| formula | symmetry | case | functional | remark | result |
|---|---|---|---|---|---|
| Fe2MnGe | Fm-3m | (331) surface | r2SCAN meta-GGA | perhaps lowered by a distortion | E_surf 1.7 J/m2 |
| gold(111) [Fm-3m]/Ca3VN3(010) [Cmcm] | - | - | r²SCAN+rVV10 | - | shortest distance across the interface 3.05 Å; interfacial dipole energy 2.88 eV |